First-principles data

r2SCAN+rVV10 predicts that a Br atom (bonded to 3 Ir of the surface) of reacted TiBr4 (split into Br3Ti (on Ir and O) and Br (on Ir)) on Ir(111)-(2×2)-O (θ = 1/4, fcc sites) (surface concentration Γ = 0.98 nm⁻²) (remark: other products may be lower) has a d_min(Br_ads–Ir_surf) of 2.61 angstrom, a longest adsorbate–surface Br–Ir bond of 2.64 angstrom and a height h above the top non-H atom of the adsorbate-free slab of 0.9 angstrom.
HISS gives O interstitial close to the Si(001)/Si₄O₅N₂ interface (d = 0.1 Å from interface 1 into a-Si₄O₅N₂, bonding: 2 Si (q = 0), 2 Si (q = -2)) (remark: one site in one model; a metastable level in HSE06; its rebonding leaves an atom further out short of a bond; the same calculation in HSE06 missed its lab check) a defect level (-1/-2) above EV of silicon of 1.03 eV.